Formula, Symmetry, Case, Theory, Remark, Result
HfMo3C4, Cmmm, -, PET-OMat-S (machine-learned potential), -, lowest zone-center optical phonon frequency (negative if imaginary) -187.3 cm^-1
β-cristobalite SiO2, I-42d, +4.5% shear strain between [110] and [001], GGA-PBEsol, -, lowest zone-center optical phonon frequency (negative if imaginary) 118.1 cm^-1
Br2Cl2Cs2Ge, I4/mmm, -, r²SCAN, -, lowest zone-center optical phonon frequency (negative if imaginary) -163.2 cm^-1
AlGa4P4Sb, Imm2, -1% equibiaxial strain in (001), MACE-MPA-0 (machine-learned potential), -, lowest zone-center optical phonon frequency (negative if imaginary) 66.23 cm^-1
RbSrH2F, P4/mmm, on the lattice of RbCaH2F, r²SCAN, -, lowest zone-center optical phonon frequency (negative if imaginary) -165.2 cm^-1
MgO4Sn3, Amm2, shear strain of +3% between the [010] and [100] directions, rVV10, -, lowest zone-center optical phonon frequency (negative if imaginary) 73.74 cm^-1
ordered NbGe0.25Sn0.75, P-43m, -, PET-OMat-S (machine-learned potential), -, lowest zone-center optical phonon frequency (negative if imaginary) -63.18 cm^-1
CaClI, C2/m, uniaxial strain ∥ [001]: -1.5%, PBEsol+D3, -, lowest zone-center optical phonon frequency (negative if imaginary) 39.96 cm^-1
CaPtAs2O8, C2/m, -, GGA-PBEsol, -, "lowest zone-center optical phonon frequency (negative if imaginary) 56.05 cm^-1; orientationally averaged electronic relative permittivity ε_r,∞ 4.301; directionally averaged long-wavelength refractive index 2.074"
zinc metavanadate, Amm2, 4 GPa, r²SCAN+D3(BJ), -, "lowest zone-center optical phonon frequency (negative if imaginary) -63.11 cm^-1; orientationally averaged electronic relative permittivity ε_r,∞ 3.929; directionally averaged long-wavelength refractive index 1.982"
C4TaTiV2, Pmm2, -, PET-OMAD-S (machine-learned potential), -, lowest zone-center optical phonon frequency (negative if imaginary) 129.1 cm^-1
CdI4Li2, P-42m, +1.2% equibiaxial strain in (001), r²SCAN+D3(BJ)-ATM, -, "lowest zone-center optical phonon frequency (negative if imaginary) 39.80 cm^-1; orientationally averaged electronic relative permittivity ε_r,∞ 3.532; directionally averaged long-wavelength refractive index 1.879; birefringence n_∥ − n_⊥ relative to the optic axis -0.005"
MoP, P-6m2, +2% biaxial strain in the (11-20) plane, r²SCAN, -, lowest zone-center optical phonon frequency (negative if imaginary) 374.2 cm^-1; dimensionless electron–phonon coupling λ_el-ph 0.302; mean free path of electrons at room temperature 9.566 nm
MoS5Se3W3, P3m1, "uniaxially strained by +1.6% along [11-20], zero transverse strain", GFN1-xTB (tight binding), doubtful: it relaxed to a cell whose proportions differ from the given one's by over 8%, lowest zone-center optical phonon frequency (negative if imaginary) 14.08 cm^-1
chlorine monofluoride, P21/c, 4.5 GPa, r²SCAN+D3(BJ), -, lowest zone-center optical phonon frequency (negative if imaginary) 87.28 cm^-1
Mg6SSe5, C2/m, -, GGA-PBEsol, -, "lowest zone-center optical phonon frequency (negative if imaginary) 104.2 cm^-1; orientationally averaged electronic relative permittivity ε_r,∞ 6.489; isotropic average of the lattice thermal conductivity tensor at room temperature 5.505 W/m-K; Tr(κ_L)/3 at room temperature with zero isotopic mass variance 5.586 W/m-K; directionally averaged long-wavelength refractive index 2.547"